DFT results

We ran PET-OMAD-S (machine-learned potential) on neutral Cu on the Hf site (Cu_Hf) in HfCu4Al (space group #216) (48-atom cell, from the pure elements) and found that its formation energy E_f is 0.5 eV.
We ran CHGNet 0.3.0 (machine-learned potential) on GaAlN2 (space group #33) and found that its V/N is 11 Å3/atom.